crystal & symmetry & system & functional & remark & result \\
\hline
Ta$_3$NbV$_2$C$_6$ & No. 99 & neutral missing vanadium atom (site 2 of 2), 48-site supercell & HSE06 & - & density of electronic states g(E) within roughly 0.4 eV on either side of the Fermi level 0.292 states/eV per atom \\
Au$_3$Ag$_2$BiIn$_2$ & No. 69 & - & GGA-PBEsol & - & density of electronic states g(E) within roughly 0.4 eV on either side of the Fermi level 0.313 states/eV per atom; maximum phonon frequency at Γ (simulation cell) 153.4 cm^-1 \\
Ta$_5$VSn$_2$ & No. 115 & Mo incorporated on the vanadium sublattice, 1-in-4 replacement & r2SCAN+rVV10 & - & density of electronic states g(E) within roughly 0.4 eV on either side of the Fermi level 0.956 states/eV per atom \\
Sn8Ge3Si5 & Pm & - & r²SCAN & - & density of electronic states g(E) within roughly 0.4 eV on either side of the Fermi level 0.091 states/eV per atom \\
Pt$_6$AgSn & No. 123 & - & r²SCAN & - & density of electronic states g(E) within roughly 0.4 eV on either side of the Fermi level 0.810 states/eV per atom \\
WTiSiC$_3$ & No. 156 & N incorporated on the C sublattice (next to 1 Ti and 3 W), 1-in-12 replacement & r²SCAN & - & density of electronic states g(E) within roughly 0.4 eV on either side of the Fermi level 0.283 states/eV per atom \\
Zr$_2$Al$_3$ & No. 43 & Sn incorporated on the Al sublattice (10-fold site), 1-in-18 replacement & v2-sregTM & - & density of electronic states g(E) within roughly 0.4 eV on either side of the Fermi level 0.526 states/eV per atom \\
Ti$_4$C$_3$O & No. 65 & neutral missing Ti atom (next to 4 C and 2 O), 32-site supercell & r²SCAN & - & density of electronic states g(E) within roughly 0.4 eV on either side of the Fermi level 0.255 states/eV per atom \\
Ti$_3$Ni$_3$Ge$_2$Si & No. 189 & - & r2SCAN-L & - & density of electronic states g(E) within roughly 0.4 eV on either side of the Fermi level 0.713 states/eV per atom \\
dicobalt boride (Co$_2$B) & No. 140 & Re incorporated on the Co sublattice, 1-in-16 replacement & r²SCAN & - & density of electronic states g(E) within roughly 0.4 eV on either side of the Fermi level 0.704 states/eV per atom; spin polarisation near the Fermi level -47.89 %; net spin magnetic moment per cell 19.79 μ_B; largest atomic spin magnetic moment 1.552 μ_B \\
Ti$_4$AuAg & No. 123 & - & GGA-PBEsol & - & density of electronic states g(E) within roughly 0.4 eV on either side of the Fermi level 0.767 states/eV per atom \\
Ag$_5$ZnIn & No. 123 & neutral missing Ag atom (11-fold site), 28-site supercell & GGA-PBEsol & - & density of electronic states g(E) within roughly 0.4 eV on either side of the Fermi level 0.340 states/eV per atom \\
Ti4VCrN6 & C2/m & neutral Cr-on-Ti antisite (site 2 of 2), 24-atom cell & r²SCAN & doubtful & density of electronic states g(E) within roughly 0.4 eV on either side of the Fermi level 0.365 states/eV per atom; spin polarisation near the Fermi level -7.68 %; net spin magnetic moment per cell 6.819 μ_B; largest atomic spin magnetic moment 2.395 μ_B \\
La$_2$Zn$_4$GaAl$_3$ & No. 115 & neutral missing La atom, 30-site supercell & r2SCAN+D3(BJ) & - & density of electronic states g(E) within roughly 0.4 eV on either side of the Fermi level 0.332 states/eV per atom \\
Au$_4$In$_3$Sb & No. 25 & - & r2SCAN+SOC & - & density of electronic states g(E) within roughly 0.4 eV on either side of the Fermi level 0.324 states/eV per atom \\
Ba$_2$Mg$_3$Zn & No. 166 & In incorporated on the Mg sublattice, 1-in-12 replacement & HSE06 & - & density of electronic states g(E) within roughly 0.4 eV on either side of the Fermi level 0.752 states/eV per atom \\